{"formula": "tetragonal Li5PS", "sg": "P4/mmm", "case": "+1.6% strain along [001], no Poisson relaxation", "xc": "rev-vdW-DF2", "elastic strain energy [meV atom⁻¹]": 0.796, "applied uniaxial stress (σ > 0 for tension) [GPa]": 1.117}
{"formula": "orthorhombic ordered Mg0.5Zn0.5O", "sg": "Cmmm", "case": "+0.5% (001) biaxial strain", "xc": "rigid-ion Morse (force field)", "elastic strain energy [meV atom⁻¹]": 0.179, "mean in-plane stress σ∥ (positive = tensile) [GPa]": 0.483}
{"formula": "orthorhombic ordered CuSn0.5Si0.5O3", "sg": "Pmm2", "case": "strained +0.75% in shear between [100] and [010]", "xc": "PET-OMat-S (machine-learned potential)", "remark": "not the ground state", "elastic strain energy [meV atom⁻¹]": 0.058, "shear stress component [GPa]": 0.162}
{"formula": "orthorhombic SiSSe", "sg": "Ima2", "case": "+2% (010) biaxial strain", "xc": "LDA", "remark": "doubtful: it relaxed to a cell whose proportions differ from the given one's by over 8%", "elastic strain energy [meV atom⁻¹]": 3.510, "mean in-plane stress σ∥ (positive = tensile) [GPa]": 1.151}
{"formula": "orthorhombic LiTlCl2", "sg": "Cmcm", "case": "+3% (010) biaxial strain", "xc": "CHGNet 0.3.0 (machine-learned potential)", "elastic strain energy [meV atom⁻¹]": 1.854, "mean in-plane stress σ∥ (positive = tensile) [GPa]": 0.339}
{"formula": "1T-HfSe2", "case": "ε_[1-100] = -0.8%, uniaxial", "xc": "PET-MAD-S 1.6+D3(BJ) (machine-learned potential)", "elastic strain energy [meV atom⁻¹]": 0.591, "applied uniaxial stress (σ > 0 for tension) [GPa]": -0.931}
{"formula": "rhombohedral ordered InP0.5As0.5", "sg": "R3m", "case": "under biaxial strain of +3% in the (0001) plane, other dimensions fixed", "xc": "PBEsol", "elastic strain energy [meV atom⁻¹]": 20.44, "mean in-plane stress σ∥ (positive = tensile) [GPa]": 3.805}
{"formula": "tetragonal ordered CsO4I0.5Br0.5", "sg": "I-4m2", "case": "+1.5% (001) biaxial strain", "xc": "r2SCAN", "elastic strain energy [meV atom⁻¹]": 0.876, "mean in-plane stress σ∥ (positive = tensile) [GPa]": 0.426}
{"formula": "rhombohedral Li7TaO6", "sg": "R3", "case": "-2.4% (0001) biaxial strain", "xc": "r2SCAN", "elastic strain energy [meV atom⁻¹]": 6.628, "mean in-plane stress σ∥ (positive = tensile) [GPa]": -5.023}
{"formula": "rhombohedral ordered MgHf0.5Ti0.5O3", "sg": "R3", "case": "ε_[0001] = -0.75%, uniaxial", "xc": "r2SCAN-L", "elastic strain energy [meV atom⁻¹]": 0.544, "applied uniaxial stress (σ > 0 for tension) [GPa]": -1.817}
{"formula": "Cs4TlCl5", "sg": "I4", "case": "+2.4% uniaxial strain along [100], other dimensions held", "xc": "PBEsol", "elastic strain energy [meV atom⁻¹]": 1.996, "applied uniaxial stress (σ > 0 for tension) [GPa]": 0.647}
{"formula": "monoclinic ordered In1.5Ga0.5NAs", "sg": "Cm", "case": "+0.5% (010) biaxial strain", "xc": "GAM", "elastic strain energy [meV atom⁻¹]": 0.443, "mean in-plane stress σ∥ (positive = tensile) [GPa]": 0.751}
{"formula": "hexagonal KInO2", "sg": "P63/mmc", "case": "+1% (11-20) biaxial strain", "xc": "PBEsol", "elastic strain energy [meV atom⁻¹]": 1.606, "mean in-plane stress σ∥ (positive = tensile) [GPa]": 1.768}
{"formula": "tetragonal RhPt2Sn", "sg": "P4/mmm", "case": "+2.4% strain along [110], no Poisson relaxation", "xc": "PET-OMat-S (machine-learned potential)", "elastic strain energy [meV atom⁻¹]": 8.722, "applied uniaxial stress (σ > 0 for tension) [GPa]": 6.601}
{"formula": "hexagonal ordered Ba0.5Ca0.5As", "sg": "P-6m2", "case": "ε_[1-100] = +1%, uniaxial", "xc": "optB88-vdW", "elastic strain energy [meV atom⁻¹]": 0.544, "applied uniaxial stress (σ > 0 for tension) [GPa]": 0.557}
{"formula": "tetragonal CuInTe2", "sg": "I-42d", "case": "strained +3.6% in shear between [110] and [001]", "xc": "r2SCAN", "elastic strain energy [meV atom⁻¹]": 3.660, "shear stress component [GPa]": 1.076}
{"formula": "tetragonal SiS2", "sg": "I-42d", "case": "+0.8% biaxial strain in the (100) plane", "xc": "SG4", "elastic strain energy [meV atom⁻¹]": 0.490, "mean in-plane stress σ∥ (positive = tensile) [GPa]": 0.539}
{"formula": "AlN", "sg": "F-43m", "case": "-1% uniaxial strain along [111]", "xc": "PBEsol", "elastic strain energy [meV atom⁻¹]": 1.389, "applied uniaxial stress (σ > 0 for tension) [GPa]": -4.166}
{"formula": "rhombohedral GaTe", "sg": "R-3m", "case": "ε_[11-20] = +0.75%, uniaxial", "xc": "r2SCAN+D3(BJ)", "elastic strain energy [meV atom⁻¹]": 0.370, "applied uniaxial stress (σ > 0 for tension) [GPa]": 0.516}
{"formula": "rhombohedral Sb4Se3", "sg": "R-3m", "case": "ε_[1-100] = -2%, uniaxial", "xc": "LDA", "elastic strain energy [meV atom⁻¹]": 1.869, "applied uniaxial stress (σ > 0 for tension) [GPa]": -1.089}
{"formula": "Mg2Cd2Hg2TeS5", "sg": "C2", "case": "+3% uniaxial strain along [010]", "xc": "r2SCAN", "elastic strain energy [meV atom⁻¹]": 1.811, "applied uniaxial stress (σ > 0 for tension) [GPa]": 0.779}
{"formula": "triclinic GaB4As3PSb", "sg": "P1", "case": "ε_[100] = -0.8%, uniaxial", "xc": "SevenNet-l3i5 (machine-learned potential)", "elastic strain energy [meV atom⁻¹]": 0.351, "applied uniaxial stress (σ > 0 for tension) [GPa]": -0.899}
{"formula": "AgInTe2O8", "sg": "C2/m", "case": "+1.5% biaxial strain in the (001) plane", "xc": "r2SCAN+SOC", "elastic strain energy [meV atom⁻¹]": 1.538, "mean in-plane stress σ∥ (positive = tensile) [GPa]": 1.033}
{"formula": "tetragonal Ba2InO3Br", "sg": "P4/nmm", "case": "+2% (001) biaxial strain", "xc": "PET-OMat-S (machine-learned potential)", "elastic strain energy [meV atom⁻¹]": 5.934, "mean in-plane stress σ∥ (positive = tensile) [GPa]": 2.265}